First-principles data

* MoO(OH) surface species on a Mo5Si3(110) slab with silicon termination: r²SCAN+rVV10//rev-vdW-DF2 (remark: the same calculation in rev-vdW-DF2 missed its lab check) formation energy (against Mo(s), H2O(g) and H2(g)) -1.07 eV